Computed values

compound, space group, system, functional, result
Fe₂Co₂Al, R3̄m, -, G0W0@PBEsol, lifetime of electrons at 2 eV by G0W0 from PBEsol 3.1 fs; inelastic mean free path of electrons at 2 eV by G0W0 from PBEsol 2.2 nm; inelastic mean free path of electrons at 5 eV by G0W0 from PBEsol 1.1 nm; lifetime of holes at 2 eV by G0W0 from PBEsol 3.9 fs; inelastic mean free path of holes at 2 eV by G0W0 from PBEsol 0.5 nm; ratio of majority to minority electrons' paths at 2 eV by G0W0 from PBEsol 8.5
cementite-type Co₃C, -, -, G0W0@PBEsol, lifetime of electrons at 2 eV by G0W0 from PBEsol 3.2 fs; inelastic mean free path of electrons at 2 eV by G0W0 from PBEsol 0.9 nm; inelastic mean free path of electrons at 5 eV by G0W0 from PBEsol 0.6 nm; lifetime of holes at 2 eV by G0W0 from PBEsol 2.0 fs; inelastic mean free path of holes at 2 eV by G0W0 from PBEsol 0.2 nm; ratio of majority to minority electrons' paths at 2 eV by G0W0 from PBEsol 2.79
full-Heusler Co₂MnAl, -, -, G0W0@PBEsol, lifetime of electrons at 2 eV by G0W0 from PBEsol 3.8 fs; inelastic mean free path of electrons at 2 eV by G0W0 from PBEsol 1.5 nm; inelastic mean free path of electrons at 5 eV by G0W0 from PBEsol 1.2 nm; lifetime of holes at 2 eV by G0W0 from PBEsol 2.7 fs; inelastic mean free path of holes at 2 eV by G0W0 from PBEsol 0.5 nm; ratio of majority to minority electrons' paths at 2 eV by G0W0 from PBEsol 8.1
Au₅CdAl₂, Immm, start: PBEsol, G0W0@PBEsol, lifetime of electrons at 2 eV by G0W0 from PBEsol 12.2 fs; inelastic mean free path of electrons at 2 eV by G0W0 from PBEsol 11.9 nm; lifetime of holes at 2 eV by G0W0 from PBEsol 11.3 fs; inelastic mean free path of holes at 2 eV by G0W0 from PBEsol 7.9 nm; inelastic mean free path of electrons at 5 eV by G0W0 from PBEsol 2.9 nm
Mn₂Fe₂₁B₆, Fm3̄m, -, G0W0@PBEsol, lifetime of electrons at 2 eV by G0W0 from PBEsol 2.7 fs; inelastic mean free path of electrons at 2 eV by G0W0 from PBEsol 0.5 nm; inelastic mean free path of electrons at 5 eV by G0W0 from PBEsol 0.4 nm; lifetime of holes at 2 eV by G0W0 from PBEsol 3.1 fs; inelastic mean free path of holes at 2 eV by G0W0 from PBEsol 0.2 nm; ratio of majority to minority electrons' paths at 2 eV by G0W0 from PBEsol 3.9
FeCo3, Fm-3m, -, G0W0@PBEsol, lifetime of electrons at 2 eV by G0W0 from PBEsol 2.5 fs; inelastic mean free path of electrons at 2 eV by G0W0 from PBEsol 2.0 nm; inelastic mean free path of electrons at 5 eV by G0W0 from PBEsol 1.2 nm; lifetime of holes at 2 eV by G0W0 from PBEsol 3.1 fs; inelastic mean free path of holes at 2 eV by G0W0 from PBEsol 0.6 nm; ratio of majority to minority electrons' paths at 2 eV by G0W0 from PBEsol 13.4
L12 MnPt₃, Pm3̄m, -, G0W0@PBEsol, lifetime of electrons at 2 eV by G0W0 from PBEsol 5.1 fs; inelastic mean free path of electrons at 2 eV by G0W0 from PBEsol 1.6 nm; inelastic mean free path of electrons at 5 eV by G0W0 from PBEsol 1.6 nm; lifetime of holes at 2 eV by G0W0 from PBEsol 3.2 fs; inelastic mean free path of holes at 2 eV by G0W0 from PBEsol 1.2 nm; ratio of majority to minority electrons' paths at 2 eV by G0W0 from PBEsol 6.2
VIr₂, I4₁/amd, -, G0W0@PBEsol, lifetime of electrons at 2 eV by G0W0 from PBEsol 3.3 fs; inelastic mean free path of electrons at 2 eV by G0W0 from PBEsol 1.1 nm; inelastic mean free path of electrons at 5 eV by G0W0 from PBEsol 1.2 nm; lifetime of holes at 2 eV by G0W0 from PBEsol 7.1 fs; inelastic mean free path of holes at 2 eV by G0W0 from PBEsol 1.7 nm; ratio of majority to minority electrons' paths at 2 eV by G0W0 from PBEsol 1.13
Ti₂TaGe₂, P4/mbm, start: PBEsol, G0W0@PBEsol, lifetime of electrons at 2 eV by G0W0 from PBEsol 6.8 fs; inelastic mean free path of electrons at 2 eV by G0W0 from PBEsol 1.3 nm; lifetime of holes at 2 eV by G0W0 from PBEsol 5.8 fs; inelastic mean free path of holes at 2 eV by G0W0 from PBEsol 1.7 nm; inelastic mean free path of electrons at 5 eV by G0W0 from PBEsol 0.4 nm
NbMo6, R-3m, start: PBEsol, G0W0@PBEsol, lifetime of electrons at 2 eV by G0W0 from PBEsol 11.4 fs; inelastic mean free path of electrons at 2 eV by G0W0 from PBEsol 4.0 nm; lifetime of holes at 2 eV by G0W0 from PBEsol 12.0 fs; inelastic mean free path of holes at 2 eV by G0W0 from PBEsol 5.1 nm; inelastic mean free path of electrons at 5 eV by G0W0 from PBEsol 1.2 nm
ZrGeSi, Cmcm, start: PBEsol, G0W0@PBEsol, lifetime of electrons at 2 eV by G0W0 from PBEsol 13.1 fs; inelastic mean free path of electrons at 2 eV by G0W0 from PBEsol 7.1 nm; lifetime of holes at 2 eV by G0W0 from PBEsol 17.7 fs; inelastic mean free path of holes at 2 eV by G0W0 from PBEsol 7.4 nm; inelastic mean free path of electrons at 5 eV by G0W0 from PBEsol 1.2 nm
Co2RuGa, Fm-3m, -, G0W0@PBEsol, lifetime of electrons at 2 eV by G0W0 from PBEsol 2.9 fs; inelastic mean free path of electrons at 2 eV by G0W0 from PBEsol 2.9 nm; inelastic mean free path of electrons at 5 eV by G0W0 from PBEsol 1.2 nm; lifetime of holes at 2 eV by G0W0 from PBEsol 3.2 fs; inelastic mean free path of holes at 2 eV by G0W0 from PBEsol 0.6 nm; ratio of majority to minority electrons' paths at 2 eV by G0W0 from PBEsol 4.4
BaCo₂Ge₂, I4/mmm, start: PBEsol, G0W0@PBEsol, lifetime of electrons at 2 eV by G0W0 from PBEsol 4.2 fs; inelastic mean free path of electrons at 2 eV by G0W0 from PBEsol 2.93 nm; lifetime of holes at 2 eV by G0W0 from PBEsol 3.1 fs; inelastic mean free path of holes at 2 eV by G0W0 from PBEsol 0.5 nm; inelastic mean free path of electrons at 5 eV by G0W0 from PBEsol 1.2 nm
PtTe₂, P3̄m1, start: PBEsol, G0W0@PBEsol, lifetime of electrons at 2 eV by G0W0 from PBEsol 4.8 fs; inelastic mean free path of electrons at 2 eV by G0W0 from PBEsol 3.3 nm; lifetime of holes at 2 eV by G0W0 from PBEsol 9.6 fs; inelastic mean free path of holes at 2 eV by G0W0 from PBEsol 5.6 nm; inelastic mean free path of electrons at 5 eV by G0W0 from PBEsol 2.5 nm
VCoSb, F4̄3m, -, G0W0@PBEsol, lifetime of electrons at 2 eV by G0W0 from PBEsol 1.7 fs; inelastic mean free path of electrons at 2 eV by G0W0 from PBEsol 1.0 nm; inelastic mean free path of electrons at 5 eV by G0W0 from PBEsol 1.0 nm; lifetime of holes at 2 eV by G0W0 from PBEsol 4.8 fs; inelastic mean free path of holes at 2 eV by G0W0 from PBEsol 0.6 nm; ratio of majority to minority electrons' paths at 2 eV by G0W0 from PBEsol 1.84
In₃Te₂, R3̄m, start: PBEsol, G0W0@PBEsol, lifetime of electrons at 2 eV by G0W0 from PBEsol 10.3 fs; inelastic mean free path of electrons at 2 eV by G0W0 from PBEsol 9.6 nm; lifetime of holes at 2 eV by G0W0 from PBEsol 8.8 fs; inelastic mean free path of holes at 2 eV by G0W0 from PBEsol 5.5 nm; inelastic mean free path of electrons at 5 eV by G0W0 from PBEsol 2.1 nm
Co₂₀Al₃B₆, Fm3̄m, -, G0W0@PBEsol, lifetime of electrons at 2 eV by G0W0 from PBEsol 3.4 fs; inelastic mean free path of electrons at 2 eV by G0W0 from PBEsol 1.2 nm; inelastic mean free path of electrons at 5 eV by G0W0 from PBEsol 0.6 nm; lifetime of holes at 2 eV by G0W0 from PBEsol 2.0 fs; inelastic mean free path of holes at 2 eV by G0W0 from PBEsol 0.2 nm; ratio of majority to minority electrons' paths at 2 eV by G0W0 from PBEsol 3.1
Fe3Co, P4/mmm, -, G0W0@PBEsol, lifetime of electrons at 2 eV by G0W0 from PBEsol 4.4 fs; inelastic mean free path of electrons at 2 eV by G0W0 from PBEsol 1.3 nm; inelastic mean free path of electrons at 5 eV by G0W0 from PBEsol 1.2 nm; lifetime of holes at 2 eV by G0W0 from PBEsol 4.3 fs; inelastic mean free path of holes at 2 eV by G0W0 from PBEsol 0.9 nm; ratio of majority to minority electrons' paths at 2 eV by G0W0 from PBEsol 18.7
Ag2Au3, P4/m, start: PBEsol, G0W0@PBEsol, lifetime of electrons at 2 eV by G0W0 from PBEsol 16.4 fs; inelastic mean free path of electrons at 2 eV by G0W0 from PBEsol 22.7 nm; inelastic mean free path of electrons at 5 eV by G0W0 from PBEsol 4.08 nm
Ti4NbIn3, I4/mmm, start: PBEsol, G0W0@PBEsol, lifetime of electrons at 2 eV by G0W0 from PBEsol 3.13 fs; inelastic mean free path of electrons at 2 eV by G0W0 from PBEsol 0.6 nm; lifetime of holes at 2 eV by G0W0 from PBEsol 3.4 fs; inelastic mean free path of holes at 2 eV by G0W0 from PBEsol 1.0 nm; inelastic mean free path of electrons at 5 eV by G0W0 from PBEsol 0.4 nm
FePt₈, I4/mmm, start: PBEsol, G0W0@PBEsol, lifetime of electrons at 2 eV by G0W0 from PBEsol 4.2 fs; inelastic mean free path of electrons at 2 eV by G0W0 from PBEsol 4.9 nm; lifetime of holes at 2 eV by G0W0 from PBEsol 3.0 fs; inelastic mean free path of holes at 2 eV by G0W0 from PBEsol 0.9 nm; inelastic mean free path of electrons at 5 eV by G0W0 from PBEsol 1.9 nm; ratio of majority to minority electrons' paths at 2 eV by G0W0 from PBEsol 2.52
TaCo₃Ga₂, P3̄m1, start: PBEsol, G0W0@PBEsol, lifetime of electrons at 2 eV by G0W0 from PBEsol 6.7 fs; inelastic mean free path of electrons at 2 eV by G0W0 from PBEsol 2.0 nm; lifetime of holes at 2 eV by G0W0 from PBEsol 4.1 fs; inelastic mean free path of holes at 2 eV by G0W0 from PBEsol 0.6 nm; inelastic mean free path of electrons at 5 eV by G0W0 from PBEsol 1.2 nm; ratio of majority to minority electrons' paths at 2 eV by G0W0 from PBEsol 1.7
LiCo₂S₄, Fd3̄m, start: PBEsol, G0W0@PBEsol, lifetime of electrons at 2 eV by G0W0 from PBEsol 2.2 fs; inelastic mean free path of electrons at 2 eV by G0W0 from PBEsol 0.5 nm; lifetime of holes at 2 eV by G0W0 from PBEsol 1.6 fs; inelastic mean free path of holes at 2 eV by G0W0 from PBEsol 0.4 nm; inelastic mean free path of electrons at 5 eV by G0W0 from PBEsol 2.41 nm
Y₄As₃S, I4/mmm, start: PBEsol, G0W0@PBEsol, lifetime of electrons at 2 eV by G0W0 from PBEsol 8.0 fs; inelastic mean free path of electrons at 2 eV by G0W0 from PBEsol 5.2 nm; lifetime of holes at 2 eV by G0W0 from PBEsol 14.4 fs; inelastic mean free path of holes at 2 eV by G0W0 from PBEsol 5.6 nm; inelastic mean free path of electrons at 5 eV by G0W0 from PBEsol 1.2 nm
LuCuGe, P6̄m2, start: PBEsol, G0W0@PBEsol, lifetime of electrons at 2 eV by G0W0 from PBEsol 7.0 fs; inelastic mean free path of electrons at 2 eV by G0W0 from PBEsol 3.7 nm; lifetime of holes at 2 eV by G0W0 from PBEsol 4.9 fs; inelastic mean free path of holes at 2 eV by G0W0 from PBEsol 2.6 nm; inelastic mean free path of electrons at 5 eV by G0W0 from PBEsol 1.1 nm
GaAl₂C, P6₃/mmc, start: PBEsol, G0W0@PBEsol, lifetime of electrons at 2 eV by G0W0 from PBEsol 16.1 fs; inelastic mean free path of electrons at 2 eV by G0W0 from PBEsol 18.0 nm; lifetime of holes at 2 eV by G0W0 from PBEsol 7.4 fs; inelastic mean free path of holes at 2 eV by G0W0 from PBEsol 5.5 nm; inelastic mean free path of electrons at 5 eV by G0W0 from PBEsol 2.7 nm
MnNi6As, Fm-3m, -, G0W0@PBEsol, lifetime of electrons at 2 eV by G0W0 from PBEsol 4.2 fs; inelastic mean free path of electrons at 2 eV by G0W0 from PBEsol 1.9 nm; inelastic mean free path of electrons at 5 eV by G0W0 from PBEsol 1.1 nm; lifetime of holes at 2 eV by G0W0 from PBEsol 1.9 fs; inelastic mean free path of holes at 2 eV by G0W0 from PBEsol 0.3 nm; ratio of majority to minority electrons' paths at 2 eV by G0W0 from PBEsol 4.5